First-principles data

When the gas-phase dissociative electron attachment e⁻ + RhCp(py) → Rh(py) + Cp⁻ (py: pyridine) is calculated with ωB97M-V//ωB97X-D3(BJ) (remark: not checked against measurements), the thermochemical threshold at 0 K is 1.87 eV.

When an unsupported (211) nanosheet comprising 3 cationic layers of antipolar Pbca-HfO<sub>2</sub> (clean slab, indexed to a 10.0 × 5.2 × 5.0 Å bulk cell) is calculated with one-shot HSE06 on r2SCAN+rVV10 orbitals and geometries (remark: not checked against measurements; the k-mesh can miss a band edge), the mean electron affinity χ of the two faces, referenced to the bulk conduction band minimum is 2.25 eV.

We ran HSE06 on r2SCAN geometries on an O atom (bonded to 2 In, 1 Ga and 1 Zn; 3.65 Å from the defect) at interstitial H (charge -1; as a hydroxyl; nearest metals Zn at 2.7 Å, Ga at 2.7 Å, Zn at 2.7 Å, In at 2.8 Å and In at 3.0 Å) in amorphous In-Ga-Zn oxide (In:Ga:Zn = 4:2:3) (remark: such values missed their lab check; a learned potential made the glass; metals trap two of the electrons, and in HSE06 such forms are almost never as stable as charge +1; includes a lasting rearrangement of the glass) and found that its nuclear quadrupole coupling constant C_Q of ¹⁷O is -1.50 MHz.

When a defect pair of an interstitial chlorine atom and an antimony substitutional in elemental silicon (charge 0, C1 symmetry, local vibrational mode: the only one) is calculated with PBEsol at r2SCAN's lattice (remark: may depend on the cell's size and k-points), the harmonic vibrational frequency is 519 cm⁻¹.